Computed values

Crystal, Case, Method, Remark, Initial-state O 1s binding energy relative to the average for oxygen in the defect-free film [eV], Initial-state O 1s core-level binding energy shift relative to the same atom in the defect-free structure [eV]
a-InGaZnO₄ at a low density of 5.24 g/cm³, "O atom (bonded to 3 In and 1 Zn; 2.65 Å from the defect) at an O vacancy holding one H (charge +1; as H on metal; the missing O was bonded to 2 In and 2 Zn; nearest metals In at 2.2 Å, Zn at 2.3 Å, Zn at 3.2 Å, In at 3.3 Å and Ga at 3.5 Å)", r²SCAN, "not checked against measurements; a learned potential made the glass; includes a lasting rearrangement of the glass; without the cell's charged background, about 0.2 eV higher per unit of positive charge; with the core hole its sign may differ", -0.10, -0.10